reaction [Mn(C2H5O7P2)(H2O)4]⁻(aq) ⇌ [Mn(C2H4O7P2)(H2O)4]²⁻(aq) + H⁺(aq), ligand, in any protonation state: 1-hydroxyethane-1,1-diphosphonate by r2SCAN-D4/SMD//B3LYP-D4 with 12 explicit outer waters (remark: the same calculation in ωB97M-V/SMD missed its lab check; the method's mean absolute error on like measurements is 2.6 log units) -> pKa value at 25 °C 2.8
[Fe(C10H13N2O8)(H2O)] = [Fe(C10H12N2O8)(H2O)]⁻ + H⁺ in aqueous solution, ligand, in any protonation state: ethylenediaminetetraacetate by r2SCAN-D4/SMD//B3LYP-D4 with 12 explicit outer waters (remark: the same calculation in ωB97M-V/SMD missed its lab check; the method's mean absolute error on like measurements is 2.6 log units) -> pKa value at 25 °C -0.1
the aqueous equilibrium [La(NH2OH)(H2O)7]³⁺ ⇌ [La(NH2OH)(OH)(H2O)6]²⁺ + H⁺, ligand, in any protonation state: hydroxylamine by ωB97M-V/C-PCM//B3LYP-D4 with no outer waters and a literature proton hydration energy (remark: the same calculation in ωB97M-V/SMD missed its lab check) -> pKa value at 25 °C 3.0
solution-phase equilibrium [Mn(C2H4NO2)(H2O)4]⁺ ⇄ [Mn(C2H4NO2)(OH)(H2O)3] + H⁺ (solvent: water), ligand, in any protonation state: glycinate by r2SCAN-D4/SMD//B3LYP-D4 with no outer waters and a literature proton hydration energy (remark: the same calculation in ωB97M-V/SMD missed its lab check; the method's mean absolute error on like measurements is 4.0 log units) -> pKa value at 25 °C 11.8
deprotonation of [Sc(H3SiO4)(H2O)5]²⁺ in water to give [Sc(H3SiO4)(OH)(H2O)4]⁺ and H⁺, ligand, in any protonation state: silicate by PBE0-D3(BJ)/SMD//B3LYP-D4 with no outer waters and a literature proton hydration energy (remark: the same calculation in ωB97M-V/SMD missed its lab check; the method's mean absolute error on like measurements is 4.1 log units; a structure keeps a stray imaginary mode) -> pKa value at 25 °C 4.5
the aqueous equilibrium [ScCl(H2O)5]²⁺ ⇌ [ScCl(OH)(H2O)4]⁺ + H⁺ by ωB97M-V/SMD//B3LYP-D4 with 12 explicit outer waters plus a DLPNO-CCSD(T) correction found without them (remark: the same calculation in ωB97M-V/SMD missed its lab check; the method's mean absolute error on like measurements is 1.9 log units) -> pKa value at 25 °C 4.3
solution-phase equilibrium [Pd(HSO4)(H2O)3]⁺ ⇄ [Pd(SO4)(H2O)3] + H⁺ (solvent: water), ligand, in any protonation state: sulfate by r2SCAN-D4/SMD//B3LYP-D4 with no outer waters and a literature proton hydration energy (remark: the same calculation in ωB97M-V/SMD missed its lab check; the method's mean absolute error on like measurements is 4.0 log units) -> pKa value at 25 °C -7.3
the aqueous equilibrium [AsO2(H3SiO4)(OH)]⁻ ⇌ [AsO3(H3SiO4)]²⁻ + H⁺, ligand, in any protonation state: silicate by r2SCAN-D4/SMD//B3LYP-D4 with 12 explicit outer waters (remark: the same calculation in ωB97M-V/SMD missed its lab check; the method's mean absolute error on like measurements is 2.6 log units) -> pKa value at 25 °C 4.5
solution-phase equilibrium [Sr(C2H4NO2)(H2O)7]⁺ ⇄ [Sr(C2H4NO2)(OH)(H2O)6] + H⁺ (solvent: water), ligand, in any protonation state: glycinate by ωB97M-V/SMD//B3LYP-D4 with 12 explicit outer waters (remark: this method missed its lab check; the method's mean absolute error on like measurements is 1.6 log units) -> pKa value at 25 °C 9.8, standard Gibbs free energy of reaction at 25 °C 55.7 kJ mol⁻¹
H⁺ release from [Sn(C2H9N2)(OH)(H2O)3]²⁺ yielding [Sn(C2H8N2)(OH)]⁺ + 3 H2O in water, ligand, in any protonation state: ethylenediamine by PBE0-D3(BJ)/SMD//B3LYP-D4 with no outer waters and a literature proton hydration energy (remark: the same calculation in ωB97M-V/SMD missed its lab check; the method's mean absolute error on like measurements is 4.1 log units) -> pKa value at 25 °C -2.0
deprotonation of [Ru(C2H8N2)(H2O)4]²⁺ in water to give [Ru(C2H8N2)(OH)(H2O)3]⁺ and H⁺, ligand, in any protonation state: ethylenediamine by DLPNO-CCSD(T)/CBS//B3LYP-D4 plus ωB97M-V/SMD solvation with no outer waters and a literature proton hydration energy (remark: the same calculation in ωB97M-V/SMD missed its lab check; the method's mean absolute error on like measurements is 4.4 log units) -> pKa value at 25 °C 11.8
addition of H2O to aqueous [B(C2H3O2)(OH)2] with loss of H⁺ to form [B(C2H3O2)(OH)3]⁻, ligand, in any protonation state: acetate by PBE0-D3(BJ)/SMD//B3LYP-D4 with no outer waters and a literature proton hydration energy (remark: the same calculation in ωB97M-V/SMD missed its lab check; the method's mean absolute error on like measurements is 4.1 log units) -> pKa value at 25 °C 7.1